When zinc tin trioxide (ZnSnO3) (space group R32) is calculated with rigid-ion Morse (force field), the shear modulus (Hill average) is 75.65 GPa, the Young's modulus (Hill average) is 196.1 GPa, the elastic constant C11 is 268.8 GPa, the elastic constant C12 is 112.8 GPa, the elastic constant C13 is 97.70 GPa and the elastic constant C33 is 285.8 GPa. We ran r2SCAN meta-GGA on TiGeSiO6 (space group P2) (-3% [010] uniaxial strain, lateral dimensions fixed) (remark: doubtful) and found that its mean electron effective mass is 3.50 electron masses. When rock-salt indium(II) selenide (space group Fm-3m) is calculated with PBEsol+D3(BJ), the volume is 23.6 Å³ per atom. We ran PET-MAD-S 1.6 (machine-learned potential) on HfNb3N4 (space group R-3m) (at 2 GPa) and found that its volume is 10.9 Å³ per atom. When BiSbS3 (space group R3m) is calculated with r2SCAN+D3(BJ) (remark: doubtful: it includes the strain energy of another functional's geometry), the formation energy is -0.39 eV per atom. When AgGa2As2 (space group Cmmm) is calculated with PBE+D3 (remark: doubtful: the k-mesh, or the interpolation on it, may be too coarse), the density of states within about 0.2 eV of the Fermi level is 0.420 states/eV per atom. We ran GGA-PBEsol on Ga6P4SbAs (space group Pm) (biaxial ε∥ = -2.4%, (001) plane) and found that its volume is 21.0 Å³ per atom. When ZrTa2 (space group I4/mmm) is calculated with rSCAN, the density of states within about 0.2 eV of the Fermi level is 1.190 states/eV per atom. When AuAlSbCl (space group R3m) (at a pressure of 1.5 GPa) is calculated with AM05, the volume is 23.0 Å³ per atom. We ran DFT-LDA on SrMg (space group Pm-3m) (at a pressure of 2 GPa) and found that its computed band gap is 0.00 eV. We ran rigid-ion Morse (force field) on Ca2SnTiO6 (space group Pmm2) (remark: doubtful) and found that its bulk modulus is 167 GPa. We ran GFN1-xTB (tight binding) on NbMoS3 (space group P21/m) and found that its density of states within about 0.2 eV of the Fermi level is 0.411 states/eV per atom.